low-density amorphous structure of InGaZnO4 at 5.24 grams per cubic centimetre, interstitial H (charge 0; as H on metal; nearest metals Zn at 1.7 Å, Zn at 1.8 Å, In at 3.0 Å, Zn at 3.1 Å and Ga at 3.5 Å) by HSE06 on r²SCAN geometries (remark: not checked against measurements; a learned potential made the glass; the structure isn't a minimum in HSE06; this form is never the stable one in HSE06) -> standard deviation σ of the entire In, Ga and H hyperfine pattern in ESR 16.8 mT, standard deviation of the full EPR spectrum due to In, Ga and H hyperfine splittings excluding the largest-contributing nucleus 7.0 mT, spin participation ratio (as a fraction of a cell of about 170 atoms) 0.043
amorphous gallium zinc oxide with an atomic Ga:Zn ratio of 1:2, O vacancy (charge +1; the missing O was bonded to 3 Ga; nearest metals Ga at 1.6 Å, Ga at 1.9 Å, Ga at 2.4 Å, Zn at 3.5 Å and Zn at 3.7 Å) by HSE06 on r²SCAN geometries (remark: not checked against measurements; a learned potential made the glass; this form is never the stable one in HSE06) -> standard deviation σ of the entire In, Ga and H hyperfine pattern in ESR 50.5 mT, standard deviation of the full EPR spectrum due to In, Ga and H hyperfine splittings excluding the largest-contributing nucleus 35.1 mT, spin participation ratio (as a fraction of a cell of about 160 atoms) 0.047